DFT results

When CoSiN2 (P63/mmc) (on the lattice of CoCN2) is calculated with vdW-DF2, the near-Fermi-level density of states (DOS, window half-width ≈ 0.2 eV) is 0.580 states/eV per atom.
We ran GGA-PBEsol on TiIr (Pnma) and found that its near-Fermi-level density of states (DOS, window half-width ≈ 0.2 eV) is 0.830 states/eV per atom, its Hill shear modulus is 64.08 GPa, its E_VRH is 175.5 GPa, its VRH Poisson's ratio is 0.370, its longitudinal acoustic velocity (polycrystalline average) is 4.801 km/s and its transverse wave speed cT in a polycrystalline solid is 2.184 km/s.
We ran r²SCAN on Ag2AuIn intermetallic (R3m) (on the lattice of Ag2ZnIn) and found that its near-Fermi-level density of states (DOS, window half-width ≈ 0.2 eV) is 0.309 states/eV per atom, its unscreened plasma energy averaged over polarisation directions is 7.201 eV, its in-plane Drude plasma frequency is 7.346 eV, its bare c-axis plasma frequency ωp,c is 6.902 eV, its direction-averaged resistivity scaling figure of merit (ρ0λ) is 11.20 10⁻¹⁶ Ω m² and its product of resistivity and electron mean free path in the ab plane is 10.95 10⁻¹⁶ Ω m².
When VNi5 intermetallic (C2/m) (+0.5% uniaxial strain along [001]) is calculated with OFR2, the near-Fermi-level density of states (DOS, window half-width ≈ 0.2 eV) is 1.040 states/eV per atom.
When NbVAu2 (P4/mmm) (+1.5% biaxial strain in the (110) plane, other dimensions held) is calculated with r²SCAN, the near-Fermi-level density of states (DOS, window half-width ≈ 0.2 eV) is 1.101 states/eV per atom, the Fermi-surface average of vF is 3.454 10⁵ m/s, the strain energy Es is 8.848 meV/atom and the average in-plane stress (σxx + σyy)/2 (tensile > 0) is 5.684 GPa.
When AuCu3-type YTl3 (Pm-3m) is calculated with WC, the near-Fermi-level density of states (DOS, window half-width ≈ 0.2 eV) is 0.534 states/eV per atom and the Fermi-surface average of vF is 6.626 10⁵ m/s.
When Mo2GaC MAX phase (P63/mmc) (+1% biaxial strain in the (0001) plane) is calculated with DFT-LDA, the near-Fermi-level density of states (DOS, window half-width ≈ 0.2 eV) is 0.557 states/eV per atom, the strain energy Es is 1.721 meV/atom and the average in-plane stress (σxx + σyy)/2 (tensile > 0) is 2.164 GPa.
We ran GGA-PBEsol on HfIr3 (Pm-3m) and found that its near-Fermi-level density of states (DOS, window half-width ≈ 0.2 eV) is 0.686 states/eV per atom and its Fermi-surface average of vF is 5.066 10⁵ m/s.